Calculated properties

* Pt (platinum) (No. 139), (110) slab, 11.9 Å film: r²SCAN+SOC (remark: doubtful: it includes the strain energy of another functional's geometry) surface energy γ 1.53 J/m2 [experiment: Pt (phase not stated): mean surface energy = 2.28 J/m² (at melting point)]
* WMo₃P₆As₂ (No. 8), Te-on-P substitution (site 2 of 6), 1 in 18: r²SCAN+SOC (remark: doubtful: it includes the strain energy of another functional's geometry) ΔE_sub 2.53 eV